Computed values

amorphous SiO₂ surface with an OH density of 4.1 nm⁻², reaction C6H12BO3* + H* → C6H13BO3 at a full inhibitor layer of pinacolborane (bound by HBpin + H* → BC6H12O2* + H2; 2.8 per nm²), 1.45 nm² cell by transition-state theory on r2SCAN+rVV10 (remark: this method missed its lab check on layers' densities and losses; one patch of a glass that a learned potential made; the reference surface relaxed to a lower form; the slab has a lower form) → activation energy of the forward reaction from the local Arrhenius slope at 250 °C 1.74 eV, log10 of the forward pre-exponential factor (in s⁻¹) at 250 °C 12.4, log10 k_fwd (k_fwd in s⁻¹) at 250 °C -4.3, log kb (base 10, backward reaction, s⁻¹) at 250 °C 9.3, EA (Arrhenius) for volatile product desorption at 250 °C 0.60 eV, log10 A (s⁻¹) for desorption of the gaseous product at 250 °C 17.1
the aqueous half-reaction [Cu(C2H2O2S)(H2O)3] + e⁻ ⇌ [Cu(C2H2O2S)(H2O)2]⁻ + H2O, ligand, in any protonation state: thioglycolate by PBE0-D3(BJ)/SMD//B3LYP-D4 with 12 explicit outer waters (remark: the method's mean absolute error on like measurements is 0.19 V) → standard electrode potential relative to the standard hydrogen electrode (SHE) 0.09 V
Ni₂Si (dinickel silicide) [Pnma], O interstitial migration, at the highest saddle for diffusion along [010], O next to 1 Si and 2 Ni by r²SCAN (remark: rough, from a coarse k-mesh) → defect relaxation volume 10.7 Å3
otherwise H-passivated Si(001)-2×1 surface with rebonded SB steps, reaction PH3(g) → PH2* + H* (dissociative adsorption) at two neighbouring rebonded atoms at a step's foot (bare Ge and bare Ge), 4.73 nm² cell by r2SCAN+rVV10 (remark: this method missed its lab check on barriers) → forward reaction barrier from the adsorbed state 0.21 eV, saddle-point energy relative to the separated reactants -0.73 eV, reverse reaction barrier 1.26 eV
the Si-terminated fluorite CoSi2(111) / 8.2 H atoms per nm² / Si-terminated fluorite CoSi2(111) junction, listed from the bottom up, close-packed rows parallel, the two leads aligned by PBEsol (remark: the same calculation in r2SCAN missed its lab check; an idealized interface) → work of separation at the weakest cut 2.58 J/m2
a-InGaZnO₄, O atom (bonded to 1 In, 1 Ga and 1 Zn; to 1 In, 1 Ga and 2 Zn without the defect; 2.42 Å from the defect) at an O vacancy holding one H (charge +1; as H on metal; the missing O was bonded to 3 In and 1 Ga; nearest metals In at 2.2 Å, Ga at 2.3 Å, In at 2.3 Å, In at 2.7 Å and Ga at 3.6 Å) by r²SCAN (remark: not checked against measurements; a learned potential made the glass; without the cell's charged background, about 0.2 eV higher per unit of positive charge; with the core hole its sign may differ) → initial-state O 1s core-level shift (CLS) from the mean O binding energy in the defect-free film -0.07 eV, O 1s binding energy shift in the initial-state approximation, relative to the same atom without the defect 0.14 eV
H₂O(ads) → OH(ads) + H(ads) on the Pt(111) surface by harmonic transition-state theory on RPBE//rev-vdW-DF2 → log10 kf(200 °C) in s⁻¹ 2.4, log10 kf(300 °C) in s⁻¹ 3.9, log10 kf(400 °C) in s⁻¹ 5.0, log10(k_rev/s⁻¹) at 300 °C, per site at unit coverages 11.5, log10 of the probability of reaction per surface impingement from the gas at 300 °C -11.2
Ge(100)-p(2×2) + 3.1 O/nm², adsorbed on the bare buckled-dimer surface, reaction O(g) → O(surface), 1.28 nm² cell by HSE06//r2SCAN+rVV10 (remark: r2SCAN+rVV10 missed its lab check on metals; a rebuilt layer, which a real surface needn't reach) → ΔEr averaged over coverage from 0 to this value -5.15 eV
wurtzite AlN (112̄0) slab model (space group P63mc, 10 cation layers, no substrate), with 4 H2O taken up on each face per 27 Å² cell by LDA on r2SCAN+rVV10 geometries (remark: not checked against measurements; some molecules are loosely bound and turn easily; sensitive to the arrangement of H) → absolute vacuum-level difference between the two surfaces 0.00 eV
TiSi₂ (titanium disilicide) [Fddd], (131) facet, outer planes as cut: TiSi2/TiSi/Si/TiSi2 at depths of 0.0/1.7/1.8/2.3 Å, axes: 4.8 × 8.3 × 8.5 Å by RPBE//rev-vdW-DF2 (remark: not checked against measurements; the surface reconstructs far from this termination) → workfunction 3.86 eV [measured: TiSi2 (Fddd): work function = 4 eV]
GeH(GeH₃)₂-H + HO₂⁻ reaction (aqueous Ge–H oxidation, Ge cluster model), no further explicit waters, etchant at 1 mol/L, one-step oxidation by r2SCAN-D4/SMD//B3LYP-D4 (remark: this method missed its lab check; B3LYP-D4 and ωB97M-V disagree, so the saddle may be misplaced; with so few waters the separated reactants lie too high, so the etchant seems too reactive; ωB97M-V's barriers for Ge and SiGe are far above those from measured etch rates) → ΔG‡(25 °C, largest rise from reactants or any earlier minimum) 52.4 kJ mol⁻¹, log₁₀(k_TST/s⁻¹) per bond (25 °C, [etchant] = 1 M) 3.6
a-InZnO (In:Zn = 1:3), O atom (bonded to 3 In and 1 Zn; 3.31 Å from the defect) at interstitial H (charge -1; as H on metal; nearest metals Zn at 1.8 Å, Zn at 1.9 Å, In at 2.1 Å, Zn at 2.9 Å and Zn at 3.0 Å) by LAK on r2SCAN geometries (remark: such values missed their lab check; a learned potential made the glass; usually not the lowest form at this charge; the sign means little, as η is near 1) → nuclear quadrupole coupling constant C_Q of ¹⁷O 1.39 MHz
Si (silicon), Tcᵢ, charge -1, spin 1, about Td symmetry, nucleus: Tc with 10 Si at 2.44 to 2.72 Å, part of the defect and with the most spin by DD-PBE0 on HSE06 geometries (remark: transition-metal guests' couplings missed their lab check; sensitive to the k-mesh; the orbital term is left out, and may be large) → isotropic ⁹⁹Tc hyperfine coupling a -121 MHz, axial ⁹⁹Tc hyperfine coupling b (A∥ = a + 2b) 0.00 MHz
gaseous InCl(OSiH3), name: chloro(siloxo)indium by ωB97M-V//ωB97X-D3(BJ) (remark: not checked against measurements) → electron affinity (adiabatic) 3.32 eV
gas-phase dissociative ionization e⁻ + GaH2(NMe3) → GaH2 + NMe3⁺ + 2 e⁻ by r2SCAN-D4//ωB97X-D3(BJ) (remark: not checked against measurements) → 0 K thermochemical threshold energy 8.44 eV
gaseous RhCl3, 10 Pa in 100 Pa of N2 by unimolecular rate theory on CCSD(T)//PBE0-D3(BJ) (remark: the same calculation in ωB97M-V missed its lab check on main-group rates; the vapour is mostly oligomers, which may decompose faster; faster routes may be missing; the fastest channel needs a change of spin, so may be far slower; a ground state's spin is unsure; the program warned about an electronic state) → log10 of an upper bound on the summed one-step unimolecular decomposition rates via monomers in s⁻¹ at 100 °C -27.5, log10 of an upper bound on the summed one-step unimolecular decomposition rates via monomers in s⁻¹ at 200 °C -17.9, log10 of an upper bound on the summed one-step unimolecular decomposition rates via monomers in s⁻¹ at 300 °C -11.6, log10 of an upper bound on the summed one-step unimolecular decomposition rates via monomers in s⁻¹ at 400 °C -7.3, temperature at which an upper bound on the total one-step unimolecular decomposition rate by way of monomers reaches 0.01 s⁻¹ 640 °C
amorphous Al₂O₃ surface with an OH density of 7.2 nm⁻², reaction [C2H3O2]* + Hf(NMe2)4 → NMe2* + [C2H3O2]Hf(NMe2)3* (Hf(NMe2)4 = tetrakis(dimethylamido)hafnium) at a full inhibitor layer of acetic acid (bound by AcOH + OH* → C2H3O2* + H2O; 5.4 per nm²), less one molecule per cell,, 1.11 nm² cell, gas at 10 Pa by transition-state theory on rev-vdW-DF2//r2SCAN+rVV10 (remark: not checked against measurements; one patch of a glass that a learned potential made; the reference layer relaxed to a lower form; the slab has a lower form; with estimated vibrations) → Arrhenius activation energy of the reaction from the adsorbed state at 250 °C 1.86 eV, log10 of the rate constant from the adsorbed state in s⁻¹ at 250 °C -4.8, log10 of the forward rate per site in s⁻¹ at 250 °C, ignoring the reverse reaction -16.0
Si₂N₂O (disilicon dinitride oxide), oxygen recoil atom, sinoite structure, axes c < b < a, bonded to 2 Si, 200-atom cell at 0 K, kicked about 3° off [0-10], 100° from pointing at a bonded neighbour, one trajectory after a recoil of 13.1 eV by r2SCAN molecular dynamics → number of nitrogen vacancies remaining 0.00, number of oxygen vacancies remaining 1, number of silicon vacancies remaining 0.00, number of displaced atoms remaining (interstitial, off-site or antisite) 1, number of atoms relocated to another lattice site of their own species 0.00, final PKA displacement 3.1 Å
bare (0001) face of beta-Si₃N₄, C atom (bonded to 3 H and Al) of intact adsorbed AlMe3, coverage 0.67 per nm² by PBEsol ΔSCF on r2SCAN+rVV10 geometries (remark: not checked against measurements; the surface is metastable, as it has a lower form; at best metastable, as a reacted form is lower) → C 1s photoelectron binding-energy shift ΔEb, taking C bonded to 3 H and Al in gaseous (CH3)3Al as zero 0.84 eV
the gas-phase dissociative electron attachment e⁻ + CHFI → CFI + H⁻ by B2GP-PLYP-D3(BJ)//ωB97X-D3(BJ) (remark: not checked against measurements) → 0 K thermochemical threshold energy 2.88 eV
non-crystalline In–Ga–Zn oxide with [In]:[Ga]:[Zn] = 1:1:2, O atom (bonded to 1 In and 3 Zn at 1.98 to 2.10 Å), defect-free, quenched sample 2 by r2SCAN with semicore states (remark: such values missed their lab check; a learned potential made the glass) → nuclear quadrupole coupling constant C_Q of ¹⁷O 4.06 MHz
hcp Ru [P63/mmc], Mn migration by the vacancy mechanism, path: the lowest for long-range travel, on Ru's site, paired with a vacancy of Ru by RPBE → Em 1.95 eV
bare MgO(100), etch step PF3(g) → F (on 2 Mg) + PF2 (on 2 Mg and 1 O) (PF3 breaking its P-F bond), 1.41 nm² cell by r2SCAN+rVV10 (remark: the saddle covers only a later part of the step; the saddle may be that of another motion) → calculated transition-state bandgap of the thin slab with surface states 3.89 eV
gas-phase reaction GaH2(NEtMe) → GaH + HNEtMe by transition-state theory on ωB97M-V//PBE0-D3(BJ) (remark: not checked against measurements) → log10 of the HPL rate constant k∞ in s⁻¹ at 200 °C -14.9, log10 of the HPL rate constant k∞ in s⁻¹ at 300 °C -10.0, log10 of the HPL rate constant k∞ in s⁻¹ at 400 °C -6.5
additional indium atom in the amorphous Si₃N₄ matrix, charge +1, mean over cells' lowest sites by r²SCAN (remark: a learned potential made the glass; the guest binds to a flaw of the glass in some cells) → QB(In) 0.90 e, total magnetisation 0 μB
gaseous Ru(EtCp)(dmpd), dmpd: 2,4-dimethylpentadienyl by ωB97M-V//PBE0-D3(BJ) → ground-state spin multiplicity 1
t-phase ZrO₂ (P42/nmc) doped with 6.25% Ta (cation-site basis) and 3.12% N (anion-site basis), stress-free, one quasi-random Zr30Ta2O62N2 cell by PBEsol (remark: the same calculation in r2SCAN+rVV10 missed its lab check) → one third of the trace of the static dielectric tensor at fixed strain 67.1, ε_min^S (static, smallest principal value) 20.9, middle eigenvalue of the static dielectric tensor at fixed strain 66.6, largest principal static dielectric constant at fixed strain 113.7
a free-standing (211) film of 5 cation layers cut from antipolar orthorhombic (Pbca) HfO2, indexed on a 10.0 × 5.2 × 5.0 Å cell, with 4 H2O taken up on each face per 89 Å² cell by r2SCAN+rVV10 (remark: not checked against measurements; sensitive to the arrangement of H) → mean bond length of OH with 2 nearest-neighbour cations at the face of higher vacuum energy 2.19 Å, ⟨q_Bader⟩ for OH coordinated by 2 cations on the higher-E_vac surface -0.69 e, average bond length d of H₂O with 1 cation neighbor on the higher-vacuum-level side 2.28 Å, ⟨q_Bader⟩ for H₂O coordinated by 1 cation on the higher-E_vac surface 0.03 e
the gas-phase dissociation AsH2(NEtMe)⁻ → AsH(NEtMe) + H⁻ by ωB97M-V//ωB97X-D3(BJ) (remark: not checked against measurements; the ion is at best metastable) → energy of dissociation at 0 K 1.36 eV
polar orthorhombic (Pca21) Hf0.5Zr0.5O2 with Lu on 12.5% of the cation sites and compensating vacancies on 3.12% of the O sites, stress-free, one quasi-random Hf14Zr14Lu4O62 cell, uniform polarization reversal with the polar and spacer layers swapping roles by r2SCAN+rVV10 → cell volume per cation at the saddle point 33.99 Å3, calculated electronic band gap (at the transition state) 4.15 eV
hydroxylated monoclinic ZrO2(-111), with 4.5 bridging OH per nm², reaction EtOH → OEt* + H* (by O-H scission; EtOH = ethanol), 1.33 nm² cell by r2SCAN+rVV10 → QTAIM charge of the reacting Zr atom at the transition state 2.67 e, QTAIM charge of the reacting H atom at the transition state 0.64 e
non-crystalline In–Ga–Zn oxide with [In]:[Ga]:[Zn] = 4:2:3, O atom (bonded to 2 In and 2 Zn; 3.31 Å from the defect) at interstitial H (charge -1; as a hydroxyl; nearest metals Zn at 2.4 Å, In at 2.6 Å, In at 2.6 Å, In at 3.0 Å and In at 3.0 Å) by HSE06 on r2SCAN geometries (remark: such values missed their lab check; a learned potential made the glass; it may ionize in a larger cell; metals trap two of the electrons, and in HSE06 such forms are almost never as stable as charge +1; includes a lasting rearrangement of the glass) → nuclear quadrupole coupling constant C_Q of ¹⁷O -2.74 MHz